Calculated properties

With DFT (r2SCAN), we obtain for NbTaCo₃Ir [R3m, #160] an average DOS within approximately ±0.4 eV of the Fermi level of 0.929 states/eV per atom, a spin polarization P close to the Fermi level of -17.71 % and a maximum local spin moment of 1.686 μ_B.

Calculations on a free-standing 2D crystal of Ni₃GaTe₂ with r2SCAN+rVV10 yield an average DOS within approximately ±0.2 eV of the Fermi level of 0.570 states/eV per atom.

When SiO2 (amorphous) is measured, the electron mass is 0.5 m_e (film, tunnelling effective mass, thermally grown thin oxide, Fowler-Nordheim tunnelling). With DFT (PBEsol), we obtain for low cristobalite (SiO₂) a conduction-band effective mass of 0.54 m0.

Calculations on Co₄Ni₄N [Pmm2, #25] (superlattice period 2 + 2) with DFT (PBEsol) yield a mean nearest-neighbour distance of Ni of 2.006 angstrom.

As measured, Cu2SiS3 (Cc) has a = 5.29, c = 10.156 Å (low-temperature form, 298 K, on the paper's own axes) and a density of 3.63 g/cm³ (low-temperature). Calculations on monoclinic Cu₂SiS₃ [Cc, #9] with DFT (PBEsol) yield a lattice parameter a of 6.283 angstrom, a lattice constant b of 11.04 angstrom, a c-axis length of 6.281 angstrom, a density ρ of 4.042 g/cm3, an average nearest-neighbor distance ⟨d_NN⟩ of 2.179 angstrom and a lattice parameter β (conventional cell) of 108.6 deg.

With BLYP, we obtain for LaCuAuGaGe [P-4m2] (2 + 2 superlattice) an average DOS within approximately ±0.4 eV of the Fermi level of 0.410 states/eV per atom.

With DFT (r2SCAN), we obtain for Pd₅Ru [Cmmm, #65] a formation enthalpy of 0.1 eV atom⁻¹.

With r2SCAN+rVV10, we obtain for Ta₂Co [I4/mcm, #140] an average DOS within approximately ±0.4 eV of the Fermi level of 0.871 states/eV per atom.

Calculations on Ti2CdAu [P21/m] (4 + 4 superlattice) with DFT (r2SCAN) yield a cell volume per atom of 18 Å3/atom.

With DFT (r2SCAN), we obtain for Ag₂CuNiIn₄ [P6̄m2, #187] (superlattice period 2 + 2) a formation enthalpy of 0.1 eV atom⁻¹.

With PET-OMat-S (machine-learned potential), we obtain for Ti₄Fe₃Ir [P4/mmm, #123] a cell volume per atom of 13 Å3/atom.

With DFT (r2SCAN), we obtain for Y2AuZn [Pmma] a formation enthalpy of -0.7 eV atom⁻¹.

Calculations on FePtCo2Mn4Pd4 [P1] (2 + 2 superlattice) with MACE-MPA-0 (machine-learned potential) (remark: not the ground state) yield a cell volume per atom of 14 Å3/atom.

Calculations on TiIr₂ [C2/m, #12] with DFT (r2SCAN) yield a cell volume per atom of 15 Å3/atom.

With DFT (PBEsol), we obtain for LaNiSnGe [Cmcm] an average DOS within approximately ±0.4 eV of the Fermi level of 0.430 states/eV per atom.

Calculations on a sheet of SnAsSe3 (two layers, turned 180°, Se over a deeper Se) with DFT (LDA) yield an average DOS within approximately ±0.2 eV of the Fermi level of 0.527 states/eV per atom.

With DFT (PBEsol), we obtain for InBiTeSe [R3̄m, #166] (superlattice period 2 + 2) a K_0 of 41 GPa.

With DFT (PBEsol), we obtain for MnFe₂Si [Fm3̄m, #225] a formation enthalpy of -0.4 eV atom⁻¹.

Calculations on CaUSi4 [Pmma] (2 + 2 superlattice) with PET-OMat-S (machine-learned potential) (remark: not the ground state) yield a formation enthalpy of -0.3 eV atom⁻¹.

With DFT (PBEsol), we obtain for ErIrSi₃ [I4mm, #107] a formation enthalpy of -0.8 eV atom⁻¹.

With DFT (PBEsol), we obtain for CrFeSiGe [P4/nmm, #129] (superlattice period 1 + 1) a total magnetic moment per atom of 0.4 μB/atom.

Calculations on Mn2PtNi3 [P4/mmm] with PET-OMat-S (machine-learned potential) yield a formation enthalpy of -0.1 eV atom⁻¹.

With MACE-MPA-0 (machine-learned potential), we obtain for SrCoPdGa [P2₁/m, #11] (superlattice period 2 + 2) a G_Hill of 19.50 GPa, an E_Hill of 50.36 GPa, a Voigt-Reuss-Hill Poisson ratio ν_VRH of 0.292, a speed of sound (longitudinal, polycrystalline) of 3.278 km s⁻¹, a v_t (polycrystal) of 1.778 km s⁻¹ and a Debye temperature from elastic constants of 211.7 K.

Calculations on AuSn₄Sb [R3̄m, #166] with DFT (r2SCAN) yield a formation enthalpy of 0.1 eV atom⁻¹.